Q: What does DFT-HSE06 give for CuCoAgW (No. 216)?
A: The calculated band gap is 0.00 eV.

Q: What does DFT-PBEsol give for HgNiC6N6 (No. 225)?
A: The static permittivity is 4.7.